DFT results

Compound  Symmetry  System  Functional  Remark  Result
O vacancy with 2 added H atoms near the amorphous Al2O3/amorphous InGaZnO4 interface  -  z = 1.5 Å into amorphous InGaZnO4, with z = 0 at interface 1  r²SCAN  one site in one model; one charge is only metastable; the glass itself may hold the carrier; the passivant doesn't stay bonded at the defect; includes a wider rearrangement of the stack; the same calculation in HSE06 missed its lab check  transition level above valence band of amorphous InGaZnO4 (+4/+2) 1.55 eV
a-InZnO (In:Zn = 2:1)  -  O atom (bonded to 3 In and 1 Zn at 1.92 to 2.23 Å), quenched structure 2, no defects  HSE06 on r2SCAN geometries  such values missed their lab check; a learned potential made the glass  quadrupole coupling C_Q of ¹⁷O -2.11 MHz
W  Im-3m, no. 229  under uniaxial tension along [111], all other stress components relaxed  GGA-PBEsol  -  true tensile stress (at 15% tensile strain) 33.4 GPa; true tensile stress (at 17.5% tensile strain) 36.7 GPa; true tensile stress (at 20% tensile strain) 39.3 GPa; true tensile stress (at 22.5% tensile strain) 41.0 GPa; true tensile stress (at 25% tensile strain) 41.4 GPa; true tensile stress (at 27.5% tensile strain) 40.2 GPa
anatase TiO2 with 2 N_O + 1 O vacancy per 16 f.u.  -  lowest arrangement found, stress-free, space group Pm, the ideal anatase cell's axes a ≤ b, single domain at 0 K and fixed strain  r2SCAN+rVV10 with PBEsol's Born charges and ε∞  this method missed its lab check  mean static permittivity 40.2; static permittivity along a 43.9; static permittivity along b 50.8; static permittivity along c 25.8
Si3H8* → SiH3SiHSiH3* + H* step on ruthenium/silicon-terminated CsCl-type RuSi(110)  -  -  harmonic transition-state theory on r2SCAN+rVV10//rev-vdW-DF2  the same calculation in rev-vdW-DF2 missed its lab check on barriers; a bond is so stretched that an adsorbate may be little more than its pieces; the surface itself rearranges; it probably has a faster way to split  log10 of the backward rate constant in s⁻¹ (300 °C, per site at unit coverages) 7.9
Cu  Fm-3m, no. 225  intrinsic SF on (111)  r²SCAN  -  fault energy 50.4 mJ/m²; fault energy before relaxation 50.8 mJ/m²
amorphous In-Ga-Zn oxide (In:Ga:Zn = 1:1:4)  -  O atom (bonded to 4 Zn; 3.37 Å from the defect) at interstitial H (charge -1; as H on metal; nearest metals Zn at 1.6 Å, Zn at 1.9 Å, Zn at 2.6 Å, Zn at 2.8 Å and Zn at 2.9 Å)  HSE06 on r2SCAN geometries  such values missed their lab check; a learned potential made the glass; usually not the lowest form at this charge; includes a lasting rearrangement of the glass  quadrupole coupling C_Q of ¹⁷O 3.07 MHz
dissociative electron capture by gaseous WH2Cl3 to give WH2Cl2⁻ and atomic chlorine  -  -  PBE0-D3(BJ)//ωB97X-D3(BJ)  not checked against measurements; a structure keeps a stray imaginary mode  thermochemical threshold energy at 0 K 1.85 eV
gaseous IrCp(C2H4)2  -  name: (cyclopentadienyl)bis(ethylene)iridium  ωB97M-V without VV10//ωB97X-D3(BJ)  -  dipole moment 1.67 D
AlN(10-10), with one F on each top Al and one H on each top N, after replacing 1.1 N per nm² by 3 F each  -  removal of one surface atom as AlF3(g), 0.93 nm² supercell  HSE06//r2SCAN+rVV10  not checked against measurements; a rebuilt layer, which a real surface needn't reach; an upper bound  removal energy (at the easiest site found, with any ligands taken from the surface) 1.44 eV
CuCl2(001)  -  reaction Cu(CO)2* + 2 Cl* → Cu vacancy + CuCl2(CO)2(g) at a top Cu atom (originally bonded to 4 Cl), 1.67 nm² cell  RPBE//r2SCAN+rVV10  not checked against measurements; a lower magnetic state may exist; an electron also moves, which the equation doesn't show; its electronic state is in doubt  desorption energy of the etch product 0.42 eV
interstitial O2 molecule in 1:4:1 amorphous In-Ga-Zn oxide (ratio In:Ga:Zn)  -  relative to O2 gas with E_F at the conduction band minimum, for a void-adjacent site whose q = 0 configuration is triplet O2 with neither O metal-bound  HISS  a learned potential made the glass; not checked against measurements, and a related check on crystals missed; without dispersion; one site in one model  formation energy (charge 0) 0.45 eV; formation energy (charge -1) -0.14 eV; formation energy (charge -2) -0.85 eV